DFT results

[DFT-r2SCAN] ordered Hf₀.₅Zr₀.₅Ag₃ in No. 25: N(E_F) = 0.59 per eV per atom